revPBE+D3 run on wurtzite AlN in P63mc, -4.5% uniaxial strain along [11-20] finished: CBM effective mass = 0.31 m_0
GFN1-xTB (tight binding) run on GeSi2N4 in Cc, No. 9, -0.75% biaxial strain in the (001) plane finished: CBM effective mass = 0.71 m_0
DFT-PBE run on Ti3Sn3N8 in P-6, No. 174 finished: CBM effective mass = 0.46 m_0
SCAN run on thortveitite-type In2Si2O7, on the lattice of Y2Si2O7 finished: CBM effective mass = 0.34 m_0